ScHfSb (I4/mmm) / r²SCAN / rms Fermi velocity 3.33 10⁵ m/s / plasma energy along the a direction 3.72 eV / plasma frequency ωp along b 3.72 eV / intraband plasma frequency for c-axis polarisation 2.83 eV
Mg6Ge2Si (Immm) / an optimally tuned hybrid (PBE-based) / tuned short-range exact-exchange admixture 22.6 % / Wannier function spread (tuning orbital) 4.27 Å²
YMoO3 (Pnma) / Boltzmann equation in r²SCAN+U+rVV10 / off-diagonal share of the phonon thermal conductivity at 300 K in an r2SCAN+U BTE calculation 27.00 % / mean phonon Γ/ω at 300 K (r2SCAN+U BTE) 5.20 %
Ca4Ru6O19 (I23), no spin / r²SCAN / formation energy per atom -1.67 eV per atom